Calculated properties

Task: estimate the DFT-r2SCAN result for ordered Hf0.5Zr0.5SeH2 (Pm, No. 6).
Answer: alloy formation enthalpy from the R3m parent compounds HfSeH2 and ZrSeH2 -0.515 meV/atom